{"compound": "interstitial H near the interface of HfO2/SiO2 on Si0.75Ge0.25(001) strained to Si", "system": "6.6 Å into the Si0.75Ge0.25 from interface 4, the lower (001) face of Si0.75Ge0.25 against SiO2, bonded to 2 Si at charge +1, bonded to 1 Si at charge -1", "method": "HSE06", "remark": "one site in one model; shallow levels aren't counted", "equilibrium trap charge state with the Fermi level at Ev of Si0.75Ge0.25 [e]": 1, "q (EF at Si0.75Ge0.25 CBM) [e]": -1}
{"compound": "In-Ga-Zn oxide (amorphous, 1:3:6 metal atomic ratio)", "system": "O atom (bonded to 2 Ga and 1 Zn; 3.59 Å from the defect) at interstitial H (charge -1; as a hydroxyl; nearest metals Zn at 2.5 Å, Ga at 2.5 Å, In at 2.6 Å, Zn at 2.6 Å and Zn at 2.9 Å)", "method": "LAK on r²SCAN geometries", "remark": "such values missed their lab check; a learned potential made the glass; metals trap two of the electrons, and in HSE06 such forms are almost never as stable as charge +1; includes a lasting rearrangement of the glass", "¹⁷O quadrupole coupling C_Q (eQV_zz/h) [MHz]": 4.86}
{"compound": "RP-phase Sr3Ti2O7 with 2 Sn_Ti per 2 f.u.", "system": "lowest arrangement found, stress-free, space group P21/m, the ideal Ruddlesden-Popper cell's axes a ≤ b, single domain at 0 K and fixed strain", "method": "LDA", "remark": "the same calculation in r2SCAN+rVV10 missed its lab check", "Tr(ε_static)/3": 25.2, "total (electronic + ionic) dielectric constant along a": 29.0, "εb(0)": 29.0, "static k value in the c direction": 17.8}
{"compound": "In2O3 in the amorphous phase", "system": "O atom (of a hydroxyl; neighbours In at 2.18 Å (which has 5 O), In at 2.19 Å (5 O), In at 2.29 Å (7 O); H at 1.001 Å; 1.0 Å from the defect) at interstitial H (charge +1; as a hydroxyl; nearest metals In at 2.5 Å, In at 2.5 Å, In at 2.7 Å, In at 2.8 Å and In at 2.9 Å)", "method": "LAK ΔSCF on r²SCAN geometries", "remark": "a learned potential made the glass; without the cell's charged background, about 0.2 eV higher per unit of positive charge", "XPS chemical shift ΔEb of the O 1s level relative to its mean in the defect-free film [eV]": 1.54}
{"compound": "substitutional Hf impurity at a lattice site 3.0 Å beneath the (10-10) surface of Ru", "method": "r²SCAN+rVV10 on rescaled rev-vdW-DF2 geometries", "remark": "the same calculation in rev-vdW-DF2 missed its lab check on pure metals", "substitution energy of Hf for Ru relative to bulk Hf and bulk Ru [eV]": -1.05, "segregation energy E_seg with respect to the same type of site at a depth of 4.6 Å (negative if this site is favoured) [eV]": -0.26}
{"compound": "stack of SiO2 on relaxed Si0.75Ge0.25(001)", "system": "interface no. 1", "method": "HSE06", "remark": "one small model of the interface; the alloy is an ordered stand-in; this method missed its lab check", "hole barrier from Si0.75Ge0.25 into amorphous SiO2 (VBM of Si0.75Ge0.25 minus VBM of amorphous SiO2) [eV]": 4.16, "CBO, CBM of a-SiO2 minus CBM of Si0.75Ge0.25 [eV]": 2.31}
{"compound": "otherwise H-saturated Si(110) surface", "system": "band of the Ge-H stretch of GeH3 bonded to Ge (one mode per cell) at the reacting site before the step GeH3* → GeH* + H2(g) (at two bonded surface atoms (Ge-GeH3 and Ge-H)), A_cell = 1.3 nm²", "method": "rev-vdW-DF2", "vibrational frequency in the harmonic approximation [cm^-1]": 2088}
{"compound": "hydrogen loss from adsorbed SiH2F2 (SiH2F2* → SiHF2* + H*) on the Mo/Si-terminated (110) slab of tetragonal MoSi2", "method": "r²SCAN+rVV10//rev-vdW-DF2", "remark": "not checked against measurements", "energy change of the surface reaction, each species adsorbed on its own [eV]": 0.13}
{"compound": "clean C54-TiSi2(001)", "system": "reaction MoO2Cl2 → MoO2Cl* + Cl* at a full inhibitor layer of butanal (bound by butanal → C4H7O* + H*; 3.8 per nm²), less one molecule per cell,, slab cell with a surface area of 1.57 nm²", "method": "r²SCAN+rVV10", "remark": "an unconfirmed saddle; the inhibitors move aside, over an unknown barrier; the slab has a lower form", "transition-state Bader charge of the reacting Ti atom [e]": 1.49, "transition-state Bader charge of the reacting Si atom [e]": 0.03, "transition-state Bader charge of the reacting Mo atom [e]": 1.60, "transition-state Bader charge of the reacting Cl atom [e]": -0.58}
{"compound": "interstitial F in amorphous In-Ga-Zn oxide (In:Ga:Zn = 2:2:1)", "system": "at a site where it rests at charge -1 as a fluoride ion, with F bonded to Zn at 2.09 Å, In at 2.27 Å, In at 2.32 Å, Fermi level at the conduction band minimum, against ½F2", "method": "HSE06", "remark": "a learned potential made the glass; not checked against measurements; one site in one model", "ΔEf (charge -1) [eV]": -3.31}
{"compound": "amorphous TiO2 surface with an OH density of 4.1 nm⁻²", "system": "reaction [C6H5N]H* + Hf(NMe2)4 → [C6H5N]Hf(NMe2)3* + HNMe2 (Hf(NMe2)4 = tetrakis(dimethylamido)hafnium) at a full inhibitor layer of aniline (bound by aniline + OH* → C6H6N* + H2O; 2.7 per nm²), less one molecule per cell,, slab cell with a surface area of 1.46 nm²", "method": "r²SCAN+rVV10", "remark": "one patch of a glass that a learned potential made", "transition-state Bader charge of the reacting H atom [e]": 0.48, "transition-state Bader charge of the reacting Hf atom [e]": 2.39}
{"compound": "the gas-phase oxidative addition MoCp(CO)(NO) + H2 → MoH2Cp(CO)(NO)", "method": "ωB97X-D3(BJ) (ωB97X-V for some structures)", "transition-state entropy at 298 K and 1 bar (relative to the separated reactants, quintet path, step 2 of 2) [J/(mol K)]": -87.2, "zero-point contribution to the transition-state enthalpy (relative to the separated reactants, quintet path, step 2 of 2) [kJ/mol]": 0.5}
{"compound": "InGaZnO4", "space_group": "P2/m, #10", "system": "Ga-site Si adjacent to a Ga-site vacancy, Ga and Zn ordered in rows, charge -1, spin 1/2, about C1 symmetry, nucleus: Si with 4 O at 1.60 to 1.68 Å, part of the defect, 5.35 Å from the atom with the most spin", "method": "HSE06", "remark": "this charge is never the stable one; the isotropic part lacks core polarization", "smallest-magnitude principal value of the ²⁹Si hyperfine tensor [MHz]": 0.10, "intermediate-magnitude principal value of the ²⁹Si hyperfine tensor [MHz]": 0.13, "largest-magnitude principal value of the ²⁹Si hyperfine tensor [MHz]": -0.14}
{"compound": "fcc Rh Σ3(111)[1-10] symmetric tilt GB (coherent twin) with H solute", "system": "interstitial solute, areal density 1.33 nm⁻²", "method": "r²SCAN + Landauer transport", "remark": "this method missed its lab check on pure metals' clean boundaries; the solute hardly binds there; the solute's site lies off the boundary plane; may not be converged", "solute-induced increase in specific grain boundary resistance [fΩ m²]": 0.0041, "area-normalized resistance [fΩ m²]": 0.0777, "average electron reflection coefficient [%]": 14.7, "area-normalised Landauer conductance, G/A [×10¹⁵ S/m²]": 1.889}
{"compound": "one He atom on free-standing graphene with a divacancy whose 4 rim atoms are replaced by N", "system": "at the vdW adsorption minimum", "method": "r²SCAN+rVV10", "net spin moment [μ_B]": 0.00}
{"compound": "OsAl", "space_group": "Pm-3m", "system": "F trapped at a vacancy of Al, F next to 2 Al, one Os atom moved from its own site to a site of Al", "method": "r2SCAN", "remark": "rough, from a coarse k-mesh", "V_rel [Å^3]": 3.4}